Computed values

Ti6CoSe2 [P-62m], (10-10) surface, 5.9 Å film by DFT (PBEsol) -> work function Φ 3.8 eV
intermetallic Sr2Mg6Zn3 (10-10) [P-62m], d_slab = 14.7 Å by r2SCAN+D3(BJ)-ATM -> work function Φ 3.2 eV
intermetallic LaIrAl (10-10) [P-62m], d_slab = 6.1 Å by DFT (PBEsol) -> work function Φ 2.8 eV
V3Ru4Ni [I4/mmm], (100) surface, 6.3 Å film by HSE06 hybrid DFT -> work function Φ 4.8 eV